Simulation summary

The (0 1 0) face of GaAl₂P₃ (space group No. 36) (t_film = 10.0 Å) was studied in HISS+SOC, where its calculated band gap equals 2.85 eV.